Computed values

According to r2SCAN, orthorhombic Fe5Ni4Si3 [Imm2] (ordering with Imm2 symmetry, 50% of pairs unlike) has a magnetization M of 1.0 μ_B/atom.
According to MS-B86bl, LiTi3O6 [Cm] has a magnetization M of 0.1 μ_B/atom.
At the WC level, tetragonal K2MnCl4Br2 [I4/mmm] (+1.2% axial strain in the [001] direction) shows a magnetization M of 0.3 μ_B/atom.
According to HSE06, tetragonal LaMnSb2 [P4/nmm] (lattice parameters set to YMnSb2 values) has a magnetization M of 0.0 μ_B/atom.
According to revTPSS, MnFe2Pt2Co [P4/mmm] has a magnetization M of 2.1 μ_B/atom.
At the TM level, cubic Mn7Pb [Fm-3m] shows a magnetization M of 3.2 μ_B/atom.
According to HSE06, trigonal SrRuFeO6 [P312] has a magnetization M of 0.7 μ_B/atom.
According to PBEsol, MgMn2O3 [C2/m] has a magnetization M of 1.6 μ_B/atom.
According to r2SCAN, VNiCoGa [F-43m] (on the lattice of VIrCoGa) has a magnetization M of 0.7 μ_B/atom.
According to PBEsol, CuMoO4 [Cmcm] has a magnetization M of 0.2 μ_B/atom.
According to r2SCAN+rVV10, TiZrVTe6 [Cm] (+1.6% biaxial strain in the (001) plane, other dimensions held) has a magnetization M of 0.2 μ_B/atom.
At the PBEsol level, cubic TiMnCo4 [F-43m] shows a magnetization M of 1.3 μ_B/atom.